Calculated properties

formula, symmetry, case, method, result
GeSe (germanium monoselenide), -, "nanosheet, fixed GeS cell", revPBE, hole mass (harmonic mean over directions) 0.184 m_e
HgZn3S4, P3m1, +3.38% shear strain between [1-100] and [11-20], WC, computed smallest direct gap 0.746 eV